{"formula": "rhombohedral TlAsTe2", "sg": "No. 160", "case": "(11-20) facet, film thickness 8.3 Å", "measured": "bulk TlAsTe2 (amorphous): optical gap 0.62 eV (300 K)", "xc": "DFT-HSE06", "calculated band gap [eV]": 1.41}
{"formula": "TiCo6P4", "sg": "P-6m2", "case": "Cl substituting for P (6-fold site), 1 in 12", "xc": "PET-OMAD-S (machine-learned potential)", "substitution energy [eV]": 2.95}
{"formula": "Au6Ag2In", "sg": "C2/m", "xc": "DFT-HSE06", "remark": "doubtful", "density of states within about 0.2 eV of the Fermi level [states/eV per atom]": 0.203}
{"formula": "TiMnFeCo", "sg": "F-43m", "xc": "DFT-r2SCAN", "remark": "doubtful", "formation energy [eV per atom]": -0.19}
{"formula": "rhombohedral Li2MgZnN2", "sg": "No. 160", "case": "neutral zinc vacancy, 24-atom host supercell", "xc": "DFT-r2SCAN", "mean outward shift of the defect site's first shell of neighbours [Å]": -0.168, "largest shift of a host atom [Å]": 0.423}
{"formula": "tetragonal Sc4CS3", "sg": "No. 139", "case": "(100) facet, film thickness 7.6 Å", "xc": "SevenNet-l3i5 (machine-learned potential)", "surface energy [J/m²]": 0.56}
{"formula": "In", "sg": "P4132", "case": "(001) surface, 4.0 Å film", "measured": "In (I4/mmm): mean surface energy 0.63 J/m² (generally measured just below the melting point)", "xc": "WC", "remark": "doubtful: it includes the strain energy of another functional's geometry", "surface energy [J/m²]": 0.54}
{"formula": "tetragonal SrAgGe3", "sg": "No. 107", "case": "(100) facet, film thickness 6.8 Å", "xc": "PET-OMat-S (machine-learned potential)", "surface energy [J/m²]": 0.52}
{"formula": "NbPt3", "sg": "Pmmn", "case": "(100) surface, 9.1 Å film", "xc": "r²SCAN+SOC", "surface energy [J/m²]": 1.98}
{"formula": "YRhAu2", "sg": "P4/mmm", "case": "Sr substituting for Y, 1 in 8", "xc": "DFT-HSE06", "remark": "doubtful", "density of states within about 0.4 eV of the Fermi level [states/eV per atom]": 0.107}
{"formula": "Mg3Zr", "sg": "P4/mmm", "case": "neutral H interstitial, 32-atom cell, Zr-rich", "xc": "optB86b-vdW", "remark": "doubtful: it includes the strain energy of another functional's geometry", "formation energy [eV]": -0.71}
{"formula": "monoclinic gallium sesquiselenide", "case": "carbon incorporated on the gallium sublattice (site 2 of 2), 1 of 12 replaced", "xc": "DFT-HSE06", "remark": "doubtful: the result may have an error that comes from the set-up or the analysis", "mean distance from the doped site to its 4 nearest neighbours [Å]": 2.260}
{"formula": "HfSn2S4Se2", "sg": "C2/m", "xc": "r²SCAN+D3(BJ)", "mean electron effective mass [electron masses]": 0.81}
{"formula": "NbWMo3", "sg": "I4mm", "case": "(100) surface, 9.5 Å film", "xc": "r²SCAN+SOC", "density of states within about 0.2 eV of the Fermi level [states/eV per atom]": 0.877}
{"formula": "monoclinic LuAlC", "sg": "No. 11", "xc": "SG4", "density of states within about 0.4 eV of the Fermi level [states/eV per atom]": 0.140}
{"formula": "Ga6AlP7", "sg": "R3m", "case": "Te substituting for P (site 3 of 7), 1 in 21", "xc": "DFT-r2SCAN", "calculated widest gap near the Fermi level [eV]": 1.703, "calculated gap between filled and empty levels [eV]": 0.000}